Computed values

crystal; space group; method; remark; DOS within ~0.2 eV of EF [states/eV per atom]
MgCu4Sn; F-43m; r2SCAN; doubtful; 0.140